Calculated properties

With r2SCAN meta-GGA, we obtain for CdHgZnTe3 in Cm an a-axis length of 15.03 Å, a b lattice parameter of 4.522 Å, a unit-cell parameter c of 6.432 Å, a mass density of 6.398 g/cm3, a mean distance to the closest neighbouring atom of 2.713 Å and a conventional unit-cell parameter β of 115.3 degrees.
With r2SCAN meta-GGA, we obtain for Y2TeSeF2 in C2/m, no. 12 an a-axis length of 18.96 Å, a b lattice parameter of 4.099 Å, a unit-cell parameter c of 7.107 Å, a mass density of 5.126 g/cm3, a mean distance to the closest neighbouring atom of 2.635 Å and a conventional unit-cell parameter β of 97.74 degrees.
With r2SCAN meta-GGA, we obtain for Cu2HgPbS4 in I-42m an a-axis length of 5.628 Å, a unit-cell parameter c of 11.21 Å, a mass density of 6.200 g/cm3, a mean distance to the closest neighbouring atom of 2.371 Å, a d_min(S–first shell) of 2.299 Å and a longest S bond length in the first coordination shell of 2.605 Å.
Calculations on SbSO3F in P21/m with DFT (PBEsol) (remark: doubtful) yield an a-axis length of 4.685 Å and a conventional unit-cell parameter β of 94.40 degrees.